Simulation summary

Task: estimate the r²SCAN result for barium arsenate (R-3m).
Answer: crystallographic density Dx 5.57 g/cm³, ΔE vs. competing phases -171 meV atom⁻¹ and cohesive energy 5.18 eV/atom
Experimentally, it has a density of 5.6 g/cm³ (trigonal).

Task: estimate the r²SCAN result for Li8Ba2Cd9 (R-3m) (no spin).
Answer: crystallographic density Dx 5.02 g/cm³, cohesive energy 1.63 eV/atom and DOS(EF) 0.489 per eV per atom

Q: What does GGA-PBE give for Mn4FeGe3 (P-31m)?
A: The crystallographic density Dx is 7.57 g/cm³, the ΔE vs. competing phases is 27 meV atom⁻¹, the cohesive energy is 4.05 eV/atom and the DOS(EF) is 0.62 per eV per atom.

Q: What does r²SCAN give for LuHfHO3 (P-1)?
A: The crystallographic density Dx is 9.21 g/cm³, the ΔE vs. competing phases is 52 meV atom⁻¹ and the cohesive energy is 6.68 eV/atom.

Task: estimate the GGA-PBE result for uranium dodecaboride (P-3m1).
Answer: crystallographic density Dx 5.90 g/cm³, ΔE vs. competing phases 119 meV atom⁻¹, cohesive energy 6.40 eV/atom and DOS(EF) 0.27 per eV per atom
As measured, UB12 (UB12 type, Fm-3m) has a density of 5.82 g/cm³ (theoretical (X-ray) density).

Task: estimate the r²SCAN result for Ba2SrWO6 (C2/m).
Answer: crystallographic density Dx 6.73 g/cm³, ΔE vs. competing phases -37 meV atom⁻¹ and cohesive energy 6.08 eV/atom

Q: What does r²SCAN+U give for cobalt fluoride (I-42d)?
A: The crystallographic density Dx is 2.14 g/cm³ and the ΔE vs. competing phases is 249 meV atom⁻¹.
In the lab, CoF2 (P42/mnm) shows a density of 4.43 g/cm³.

Q: What does r²SCAN give for SrLa2Se4 (I-42d)?
A: The crystallographic density Dx is 5.87 g/cm³, the ΔE vs. competing phases is -6 meV atom⁻¹ and the cohesive energy is 5.19 eV/atom.

Q: What does GGA-PBE give for InCrO3 (Pnma)?
A: The crystallographic density Dx is 6.61 g/cm³, the ΔE vs. competing phases is 71 meV atom⁻¹ and the cohesive energy is 4.86 eV/atom.

Task: estimate the GGA-PBE result for NaGdO2 (I4_1/amd).
Answer: crystallographic density Dx 6.06 g/cm³, ΔE vs. competing phases -104 meV atom⁻¹ and cohesive energy 5.47 eV/atom

Task: estimate the r²SCAN result for CuTaS3 (Cmcm).
Answer: crystallographic density Dx 6.83 g/cm³, ΔE vs. competing phases 107 meV atom⁻¹, cohesive energy 4.96 eV/atom and DOS(EF) 0.06 per eV per atom

Q: What does GGA-PBE give for Na2NiMnF6 (P2_1/c)?
A: The crystallographic density Dx is 3.65 g/cm³, the ΔE vs. competing phases is 43 meV atom⁻¹ and the cohesive energy is 4.12 eV/atom.

Q: What does r²SCAN+rVV10 give for ordered K0.5Na2.5Bi (R-3m)?
A: The crystallographic density Dx is 4.17 g/cm³, the ΔE vs. competing phases is 7 meV atom⁻¹ and the cohesive energy is 1.97 eV/atom.

Q: What does r²SCAN give for SiOS (Pm)?
A: The crystallographic density Dx is 2.07 g/cm³, the ΔE vs. competing phases is 37 meV atom⁻¹ and the cohesive energy is 5.34 eV/atom.

Q: What does r²SCAN give for LuZrPt2Pb (P4_2/mnm)?
A: The crystallographic density Dx is 13.97 g/cm³, the ΔE vs. competing phases is 53 meV atom⁻¹, the cohesive energy is 5.87 eV/atom and the DOS(EF) is 0.45 per eV per atom.

Task: estimate the r²SCAN+rVV10 result for Li2BeGeO4 (Pc).
Answer: crystallographic density Dx 3.58 g/cm³, ΔE vs. competing phases -13 meV atom⁻¹ and cohesive energy 5.23 eV/atom

Q: What does r²SCAN+U give for CsMnBr3 (P63/mmc)?
A: The crystallographic density Dx is 4.21 g/cm³ and the ΔE vs. competing phases is -32 meV atom⁻¹.
Measurements on it find a density of 4.3 g/cm³ (CsNiCl3 type, 298 K, pycnometry).

Q: What does GGA-PBE give for Fe3B2 (Pnma)?
A: The crystallographic density Dx is 7.10 g/cm³, the ΔE vs. competing phases is 106 meV atom⁻¹, the cohesive energy is 5.68 eV/atom and the DOS(EF) is 0.62 per eV per atom.

Q: What does r²SCAN+rVV10 give for CsCrF3 (P3_121)?
A: The crystallographic density Dx is 5.00 g/cm³, the ΔE vs. competing phases is 71 meV atom⁻¹ and the cohesive energy is 4.34 eV/atom.

Q: What does r²SCAN+U give for Li2Fe2MoO5 (C2/m)?
A: The crystallographic density Dx is 5.18 g/cm³ and the ΔE vs. competing phases is 34 meV atom⁻¹.

Task: estimate the r²SCAN+rVV10 result for BaAu2O4 (I41/a).
Answer: crystallographic density Dx 9.35 g/cm³, ΔE vs. competing phases -221 meV atom⁻¹ and cohesive energy 4.29 eV/atom

Q: What does r²SCAN+U give for Ba5V5O14 (P-3m1)?
A: The crystallographic density Dx is 5.53 g/cm³ and the ΔE vs. competing phases is 1 meV atom⁻¹.

Q: What does r²SCAN give for NpCu2Ge2 (I4/mmm)?
A: The crystallographic density Dx is 9.85 g/cm³, the ΔE vs. competing phases is -91 meV atom⁻¹, the cohesive energy is 4.43 eV/atom and the DOS(EF) is 0.26 per eV per atom.

Q: What does r²SCAN+rVV10 give for LiCaBi (P6_3mc)?
A: The crystallographic density Dx is 5.54 g/cm³ and the cohesive energy is 3.07 eV/atom.